{"compound": "monoclinic hafnium oxide", "system": "Zr_Hf-Ba_Hf", "method": "HSE", "remark": "the host may rearrange around Ba_Hf–Zr_Hf(0)", "net spin magnetic moment m_s at defect charge 0 [Bohr magnetons]": 0}